| Compound | Symmetry | Case | Theory | Remark | Highest phonon wavenumber at q = 0 (without LO–TO splitting) [cm^-1] |
|---|---|---|---|---|---|
| MgCd2Zn4O7 | No. 8 | (001) biaxial strain, ε = -0.5% | r²SCAN | without LO-TO splitting | 554 |
| In3GaAl2N6 | No. 156 | (0001) biaxial strain, ε = +1.2% | PBEsol | without LO-TO splitting | 769 |